Calculated properties

Ag2Cu7 (110) surface [No. 139], 5.8 Å thick layer
functional: DFT (r2SCAN)
WF: 4.58 eV